Computed values

Formula & System & Method & Remark & ¹⁷O quadrupolar coupling constant C_Q [MHz] \\
\hline
amorphous InGaZnO4 (a-InGaZnO4) & O atom (bonded to 1 In, 1 Ga and 2 Zn; to 1 In, 1 Ga and 1 Zn without the defect; 2.56 Å from the defect) at an O vacancy (charge +2; the missing O was bonded to 1 In and 3 Zn; nearest metals Zn at 2.0 Å, Zn at 2.1 Å, In at 2.3 Å, Zn at 2.6 Å and In at 3.2 Å) & HSE06 on r²SCAN geometries & such values missed their lab check; a learned potential made the glass & 2.75 \\